formula	symmetry	theory	remark	result
InSbO4 (indium antimonate)	Cmcm, orthorhombic	mBEEF	-	mean atomic volume 14.9 Å3/atom
Mn5Tl2Al intermetallic	I4/mmm, tetragonal	PBEsol	not the ground state	K_0 117 GPa